{"formula": "tetragonal tantalum niobium silicide (Ta2NbSi2)", "sg": "No. 127", "case": "(100) surface, 13.4 Å film", "xc": "WC", "density of states within about 0.2 eV of the Fermi level [states/eV per atom]": 0.600}
{"formula": "orthorhombic lanthanum tin antimonide (La3SnSb2)", "sg": "No. 71", "case": "neutral O interstitial, 30-atom cell", "xc": "GGA-PBEsol", "density of states within about 0.4 eV of the Fermi level [states/eV per atom]": 0.574}
{"formula": "(100) orthorhombic Sc-Ag-Ga compound ScAgGa surface", "sg": "No. 71", "case": "6.7 Å film", "xc": "vdW-DF2", "work function [eV]": 4.10}
{"formula": "Ba-Ga-Al compound BaGa3Al", "case": "(100) surface slab, about 11 Å thick", "xc": "r²SCAN", "computed band gap [eV]": 0.00}
{"formula": "tetragonal NaAgInGaTe4", "sg": "No. 82", "xc": "GGA-PBEsol", "energy of formation [eV/atom]": -0.33}
{"formula": "monoclinic hafnium vanadium carbide (Hf2V2C3)", "sg": "No. 12", "case": "Y substituting for Hf, 1 in 10", "xc": "HSE", "substitution energy [eV]": 1.43}
{"formula": "BaMgPt2Al", "sg": "I-4m2", "xc": "PET-OMAD-S (machine-learned potential)", "lowest optical phonon at the zone centre (negative if imaginary) [cm⁻¹]": 87.06}
{"formula": "monoclinic HgSn3SbP", "sg": "No. 11", "xc": "GAM", "remark": "doubtful: it includes the strain energy of another functional's geometry", "energy of formation [eV/atom]": 0.26}
{"formula": "half-Heusler VRuSb", "sg": "No. 216", "case": "Mn substituting for Ru, 1 in 8", "xc": "SCAN", "remark": "doubtful: it includes the strain energy of another functional's geometry", "substitution energy [eV]": 1.08}
{"formula": "ScNiAl4", "sg": "P21/m", "case": "Hg substituting for Al (4-fold site), 1 in 16", "xc": "SG4", "density of states within about 0.4 eV of the Fermi level [states/eV per atom]": 0.343}
{"formula": "monoclinic ordered Mg0.25Cd0.75Te", "sg": "No. 8", "xc": "HSE", "computed band gap [eV]": 1.90}
{"formula": "tetragonal Mo-Pt-Cu compound MoPt5Cu4", "sg": "No. 123", "xc": "optPBE-vdW", "density of states within about 0.2 eV of the Fermi level [states/eV per atom]": 0.759}
{"formula": "(110) tetragonal Ti-Ta-Ni-Au compound TiTaNiAu surface", "sg": "No. 99", "case": "4.5 Å film", "xc": "GGA-PBEsol", "work function [eV]": 4.43}
{"formula": "trigonal scandium tin oxide (Sc6Sn2O)", "sg": "No. 164", "case": "neutral H interstitial, 27-atom cell, from the pure elements", "xc": "r2SCAN-L", "remark": "doubtful: it includes the strain energy of another functional's geometry", "defect formation energy [eV]": -0.70}
{"formula": "(110) tetragonal Ta-Cu-Zn compound TaCuZn2 surface", "sg": "No. 123", "case": "7.9 Å film", "xc": "r²SCAN", "work function [eV]": 4.36}
{"formula": "Hf2ZrTiN4", "sg": "P3m1", "case": "(11-20) surface, 4.6 Å film", "xc": "r²SCAN", "mean distance to the nearest neighbour [Å]": 2.054, "distance between the film's outermost nuclei [Å]": 3.039, "shortest distance between two atoms [Å]": 1.925}
{"formula": "monoclinic barium scandium gold selenide (BaScAuSe3)", "sg": "No. 11", "case": "(010) surface, 4.1 Å film", "xc": "r²SCAN", "ionization energy [eV]": 5.59}
{"formula": "hexagonal gadolinium indate", "sg": "No. 185", "case": "Ag substituting for In, 1 in 6", "xc": "DD-RSH-CAM", "computed gap between filled and empty levels [eV]": 2.880, "net spin moment of the cell [μB]": 42, "largest spin moment on one atom [μB]": 6.989}
{"formula": "rhombohedral yttrium boride (YB)", "sg": "No. 166", "case": "neutral vacancy on the B sublattice, 28-atom cell", "xc": "r²SCAN", "mean outward shift of the defect site's first shell of neighbours [Å]": 0.324, "largest shift of a host atom [Å]": 0.324}
{"formula": "Zn25Fe2Se27", "sg": "Imm2", "case": "close pair", "xc": "GGA-PBEsol", "net spin moment of the cell [μB]": 8, "largest spin moment on one atom [μB]": 3.230}
{"formula": "(110) cubic Rh-Ni-Al compound Rh2NiAl surface", "sg": "No. 225", "case": "10.4 Å film", "xc": "HISS", "net moment [μB/atom]": 0.51}
{"formula": "tetragonal cesium ruthenium oxide (Cs4RuO4)", "sg": "No. 87", "case": "(001) surface, 5.9 Å film", "xc": "GGA-PBEsol", "remark": "not the ground state", "electron affinity [eV]": 1.32}
{"formula": "(100) tetragonal Pt-Sn compound Pt4Sn surface", "sg": "No. 87", "case": "9.4 Å film", "xc": "r²SCAN", "surface energy [J/m2]": 1.48}
{"formula": "Cu2CdSiS4", "sg": "Pmn21", "case": "Cl substituting for S (site 1 of 3), 1 in 16", "xc": "HSE", "computed widest gap near the Fermi level [eV]": 2.013, "computed gap between filled and empty levels [eV]": 0.000, "experiment": "undoped Cu2CdSiS4 (orthorhombic, Pmn21): band gap = 2.45 eV"}
{"formula": "cubic calcium metasilicate perovskite", "case": "Pd substituting for Ca, 25% Pd", "xc": "evGW0@r2SCAN", "remark": "doubtful: the cells may differ in a second way, such as a distortion that only some of them made, so their differences needn't come from the stated change", "computed widest gap near the Fermi level [eV]": 3.585, "computed gap between filled and empty levels [eV]": 3.585}
{"formula": "cubic zinc hexafluorotitanate", "sg": "No. 225", "case": "neutral Ti antisite on the Zn site, 32-atom cell", "xc": "GGA-PBEsol", "computed widest gap near the Fermi level [eV]": 3.713, "computed gap between filled and empty levels [eV]": 0.000}
{"formula": "tetragonal Y-Zn-Al compound Y2ZnAl", "sg": "No. 123", "case": "neutral H interstitial, 32-atom cell, from the pure elements", "xc": "PET-OMat-S (machine-learned potential)", "defect formation energy [eV]": -0.29}
{"formula": "tetragonal Ti-Mn-Pd compound Ti2MnPd9", "sg": "No. 123", "case": "neutral B interstitial, 48-atom cell, from the pure elements", "xc": "r²SCAN", "remark": "doubtful: it includes the strain energy of another functional's geometry", "defect formation energy [eV]": 0.07}
{"formula": "tetragonal lanthanum tungsten nitride (La3W2N6)", "sg": "No. 139", "case": "(101) surface, 3.9 Å film", "xc": "GGA-PBEsol", "computed band gap [eV]": 0.00}
{"formula": "monoclinic Ag2FeGeSe4", "sg": "No. 6", "case": "Sb substituting for Ge, 1 in 4", "xc": "DFT-LDA", "remark": "doubtful", "net spin moment of the cell [μB]": 0.302, "largest spin moment on one atom [μB]": 3.321}
{"formula": "(001) orthorhombic ordered Mg0.5Zn0.5S surface", "sg": "No. 62", "case": "13.7 Å film", "xc": "GGA-PBEsol", "electron affinity [eV]": 3.59}
{"formula": "tetragonal Nb-Pd-Al compound NbPd5Al", "sg": "No. 123", "xc": "optB88-vdW", "density of states within about 0.4 eV of the Fermi level [states/eV per atom]": 0.522}